PET-OMat-S (machine-learned potential) predicts that orthorhombic LiPtLa2 [Pmc21] has a lowest ω_opt(Γ) (< 0 if imaginary) of 44.69 1/cm.
HSEsol gives tetragonal Ir8Si [I4/mmm] (cell parameters taken from Ni8Si) a calculated band gap of 0.0 eV.
PBEsol predicts that La4In5Te13 [Pbam] has a density of states within about 0.4 eV of the Fermi energy of 0.217 states/eV per atom, a polycrystalline shear modulus in the Voigt-Reuss-Hill approximation of 18.61 GPa, a Young's modulus E in the Hill approximation of 49.42 GPa, a VRH Poisson's ratio of 0.328, a longitudinal sound velocity v_l (polycrystalline) of 3.345 km/s and a S-wave velocity of the polycrystalline material of 1.692 km/s.
HSE06 predicts that cubic TaYMgPbO6 [F-43m] has a ΔE_f of -2.6 eV/atom.
HSE06 predicts that orthorhombic Fe3NiO6 [Cmmm] has a density of states within about 0.2 eV of the Fermi energy of 0.087 states/eV per atom, a spin polarization near E_F of -56.07 % and a largest local spin magnetic moment μ_spin of 4.117 μB.
HSE06 predicts that tetragonal scheelite BVO [I41/a] (+1.6% biaxial strain parallel to (001)) has a calculated band gap of 3.4 eV.
PBEsol+DMFT predicts that MnCdAl2 [I4/mmm] (remark: not the ground state) has a largest local d moment surviving at long times in the paramagnet of 1.913 μB and a largest instantaneous d-shell magnetic moment of 2.569 μB.
rev-vdW-DF2 gives LiCdCl3 [Cmc21] a ΔE_f of -1.5 eV/atom.
PET-MAD-S 1.6 (machine-learned potential) predicts that orthorhombic Hg2CdS2Se [Cmc21] (at a pressure of 4.5 GPa) has a volume of 25 Å³ per atom.
PBEsol gives cubic V3Sb [Pm-3n] (cell parameters taken from Nb3Sb) a density of states within about 0.2 eV of the Fermi energy of 0.883 states/eV per atom.
GW (G0W0@r2SCAN) gives Sn3HfSSe7 [Cm] (+0.5% uniaxial strain along [010]) a calculated minimum direct energy gap of 1.107 eV.
r2SCAN gives Ca3Mg6Sb2NAs3 [P31m] a volume of 24 Å³ per atom.